- a-Si3N4 surface bearing 4.3 NH2 groups and 4.3 NH groups per nm², reaction Mo(CO)6 → Mo(CO)5* + CO at a full inhibitor layer of trichloro(propyl)silane (bound by Si(nPr)Cl3 + H* → SiC3H7Cl2* + HCl; 2.6 per nm²), less one molecule per cell,, 1.16 nm² cell, gas at 10 Pa: transition-state theory on r2SCAN+rVV10 (remark: not checked against measurements; its edge-sharing tetrahedra may be unusually reactive; one patch of a glass that a learned potential made; the slab has a lower form; with estimated vibrations) log₁₀ of the net reaction rate per surface site (s⁻¹) at 150 °C, side reactions ignored -17.2, log₁₀ of the net reaction rate per surface site (s⁻¹) at 250 °C, side reactions ignored -13.9, log₁₀ of the net reaction rate per surface site (s⁻¹) at 350 °C, side reactions ignored -11.7